Simulation summary

## TiTaCo4Ir2 (Pmm2)
GGA-PBEsol results
magnetization M: 0.09 μB per atom